A Ni dopant on a Pt site (Ni_Pt) in Zr3Pt2AuAl3 (space group P31m) (1 out of 6) was studied in LDA (remark: doubtful: it includes the strain energy of another functional's geometry), where its energy of substitution equals 1.29 eV.

Mg2CdHgTe4 (space group Amm2) was studied in HSE06, where its calculated largest E_g near the Fermi energy equals 1.601 eV and its calculated electronic gap between occupied and empty levels equals 1.601 eV.

Within AM05, a neutral Zn vacancy (next to 4 Se) in Mg2Zn2Se3Te (space group Cm) (32-atom cell) is found to have a calculated largest E_g near the Fermi energy of 1.822 eV and a calculated electronic gap between occupied and empty levels of 0.000 eV.

Within TASK, the (010) facet of TaRhGe (space group Pnma) (d_slab = 5.7 Å) is found to have an E_vac − E_F of 4.27 eV.

Within PBEsol, a neutral Ag vacancy (V_Ag) (site 1 of 4) in Ag5Al3 (space group Cm) (Ag-rich case, periodic cell with 32 atoms) is found to have a defect formation enthalpy ΔH_f of 0.72 eV.

Within rVV10, tellurium disulfide (TeS2) (space group C2) is found to have a K_0 of 23 GPa.

Pt4Zn2SiGe (space group Pm) was studied in LDA, where its density of states within about 0.4 eV of the Fermi energy equals 0.307 states/eV per atom.

Within BLYP, a neutral O vacancy (Vac_O) (site 3 of 4) in V3SnO8 (space group P2) (supercell of 24 atoms) is found to have a density of states within about 0.4 eV of the Fermi energy of 0.425 states/eV per atom, a DOS spin polarization near E_F of 94.60 %, a total spin magnetic moment of the cell of 8 Bohr magnetons and a largest on-site spin moment of 1.797 Bohr magnetons.

The (10-10) facet of IrRh2CoAl4 (space group R-3m) (d_slab = 6.0 Å) was studied in r2SCAN+rVV10, where its E_vac − E_F equals 4.56 eV.

Within PBEsol, Hf6ZrCN6 (space group R3m) is found to have a density of states within about 0.4 eV of the Fermi energy of 0.272 states/eV per atom.

A sheet of TiF (space group R-3m) (1 layer) was studied in r²SCAN, where its density of states within about 0.2 eV of the Fermi energy equals 0.326 states/eV per atom.

Within PET-OMat-S (machine-learned potential), La2Cu4AsP2 (space group C222_1) is found to have an aggregate shear-wave velocity V_S of 2.229 km/s and a θ_D^el of 282.3 K.

W6Mo (space group Fmmm) was studied in r2SCAN+SOC, where its density of states within about 0.2 eV of the Fermi energy equals 0.401 states/eV per atom.

Within r2SCAN+D3(BJ)-ATM, ZrVCu2Ga4 (space group P4mm) (remark: doubtful: the cells may be in different spin or electronic states, so their differences needn't come from the stated change) is found to have a density of states within about 0.4 eV of the Fermi energy of 0.512 states/eV per atom.

The (10-10) surface of V2W (space group P63/mmc) (4.2 Å film) was studied in PBEsol, where its density of states within about 0.2 eV of the Fermi energy equals 1.830 states/eV per atom.

Ti substituting for Si in chalcopyrite ZnSiAs2 (space group I-42d) (12.5% Ti) was studied in DD-r2SCANH, where its calculated largest E_g near the Fermi energy equals 1.482 eV and its calculated electronic gap between occupied and empty levels equals 1.482 eV. In the lab, undoped ZnSiAs2 (chalcopyrite, I-42d) shows a band gap of 1.74 eV (298 K, pseudodirect).

A (110) film of Hf3RuPd2 (about 9 Å thick, with Cu for the outermost Pd) was studied in PBEsol, where its average distance from each atom to its closest neighbor equals 2.689 Å, its distance between the outermost atomic planes equals 6.943 Å and its nearest-neighbor distance between a substituted site and the rest of the film equals 2.673 Å.

Within HSE06, the (110) facet of TaCu2Zn3 (space group P4/mmm) (d_slab = 8.0 Å) is found to have an E_vac − E_F of 4.33 eV.

Within SevenNet-0 (machine-learned potential), AgCu2Al (space group P4mm) (remark: doubtful: it relaxed to a cell whose proportions differ from the given one's by over 8%; without LO-TO splitting) is found to have a highest-frequency Γ mode without LO–TO splitting of 282 cm^-1.

Within PET-OMat-S (machine-learned potential), a neutral Ag vacancy (V_Ag) (site 2 of 4) in Ag9In2Bi (space group P4/mmm) (vs. pure elements, 24 atoms/cell) is found to have a defect formation enthalpy ΔH_f of 0.47 eV.

Within HSE06, Be6NiZn (space group R-3m) is found to have a calculated electronic band gap of 0.00 eV.

The (11-20) facet of RbLiPdF6 (space group P312) (d_slab = 7.9 Å) was studied in HSE12s, where its calculated minimum vertical band gap equals 1.009 eV.

Within HSE03, neutral Ce on the Al site (Ce_Al) in CeIrAlH2 (space group P6_3/mmc) (supercell of 30 atoms) (remark: doubtful) is found to have a total spin magnetic moment of the cell of 7.837 Bohr magnetons.

Within r2SCAN+SOC, the (110) surface of Ta4Nb2C5 (space group C2/m) (9.0 Å film) (remark: doubtful: it includes the strain energy of another functional's geometry) is found to have an E_surf of 2.96 J/m2.